Computed values

When the Ag_Zn-Al_Zn complex in wurtzite ZnO (charge +1, spin 1/2, about C1 symmetry, nucleus: Zn with 4 O at 1.96 to 1.98 Å, 3.15 Å from the atom with the most spin) is calculated with hybrid DFT (HSE06) (remark: the isotropic part lacks core polarization), the principal ⁶⁷Zn hyperfine value (smallest in size) is -4.85 MHz, the principal ⁶⁷Zn hyperfine value (middle in size) is -5.70 MHz and the principal ⁶⁷Zn hyperfine value (largest in size) is -8.78 MHz.